O(2×1)/Mo(110) with threefold-hollow adsorption at θ_O = 0.5, surface Mo atom (bonded to O, H and 10 Mo; 1.2 Å below the adsorbate-free surface's top heavy atom) beside reacted Ta(NMe2)5 (split into C8H24N4Ta (on Mo and O) and C2H6N (on Mo)), adsorbed at a surface density of 0.89 × 10¹⁴ per cm²
functional: PBEsol ΔSCF on r2SCAN+rVV10 geometries
remark: its lab check passed, but had no case like this; other products may be lower
EB(Mo 3d5/2) (EF = 0, calibrated to one experimental line): 227.87 eV
Mo 3d5/2 binding energy shift relative to the substrate peak: -0.02 eV